Calculated properties

[r2SCAN+rVV10] aniline adsorbed on bare Ge(100), with buckled dimers (p(2×2)), molecularly adsorbed at 0.78 per nm²: d_min(N_ads-Ge_surf) = 2.16 angstrom, largest change in C-N bond length on adsorption = 0.046 angstrom, largest change in N-H bond length on adsorption = 0.012 angstrom, largest change in C–C bond distance upon adsorption = -0.010 angstrom